Simulation summary

According to PBEsol+DMFT, the (010) surface of Co2Pt2NiAl in #12 (5.5 Å thick) has a largest screened d-shell local moment in the paramagnetic phase of 1.717 μB, a highest instantaneous on-site magnetic moment of the d electrons of 1.917 μB and a QP mass enhancement of 4.087.
At the PBEsol+DMFT level, Hf_Pt in Cu3Au-type VPt3 (1 in every 24 substituted) shows a largest screened d-shell local moment in the paramagnetic phase of 1.584 μB and a highest instantaneous on-site magnetic moment of the d electrons of 2.328 μB.